Calculated properties

Calculations on one HF molecule in low-density amorphous SiO$_2$ (at one cell's bottleneck, centred 2.9 Å from the nearest atom of the undisturbed glass, closest contact H to O 2.25 Å, at the transition state) with r2SCAN+rVV10 (remark: the glass is a bond-switching model; a lower path may be missing) yield a rigid-host harmonic ω$_{max}$ of the guest of 3980 cm^-1, a 2nd largest harmonic wavenumber of the guest species with the host immobilized of 430 cm^-1, a harmonic vibrational frequency of the guest's 3rd highest mode with the glass atoms frozen of 100 cm^-1, a harmonic wavenumber ν̃ of the 4th highest guest mode in a rigid glass matrix of 70 cm^-1 and a harmonic wavenumber ν̃ of the 5th highest guest mode in a rigid glass matrix of 50 cm^-1.
With r2SCAN+rVV10, we obtain for one NH3 molecule in OSG network (SiCOH) of composition Si$_{27}$C$_{18}$O$_{45}$H$_{54}$ with 1.5 silicon atoms per CH3 group (at one cell's lowest site, centred 3.16 Å from the nearest atom of the undisturbed glass, closest contact H to O 2.34 Å, at rest) (remark: the glass is a bond-switching model) a rigid-host harmonic ω$_{max}$ of the guest of 3550 cm^-1, a 2nd largest harmonic wavenumber of the guest species with the host immobilized of 3550 cm^-1, a harmonic vibrational frequency of the guest's 3rd highest mode with the glass atoms frozen of 3430 cm^-1, a harmonic wavenumber ν̃ of the 4th highest guest mode in a rigid glass matrix of 1650 cm^-1, a harmonic wavenumber ν̃ of the 5th highest guest mode in a rigid glass matrix of 1640 cm^-1 and a harmonic wavenumber ν̃ of the 6th highest guest mode in a rigid glass matrix of 1070 cm^-1.